Calculated properties

## Co10Ge3O16 (R-3m, rhombohedral)
r2SCAN+U results
maximum local moment m_max: 2.62 μB
saturation magnetisation μ_0M_s: 0.47 T
energetic preference for ferromagnetism over the lowest-lying alternative ordering: -37 meV per magnetic atom

## Sc2CoZn (Fm-3m)
r²SCAN results
D_calc: 5.19 g/cm^3
signed distance to the hull of all other phases (positive above): 48 meV/atom
crystal binding energy relative to isolated atoms: 3.89 eV/atom
density of states at the Fermi energy: 0.53 per eV per atom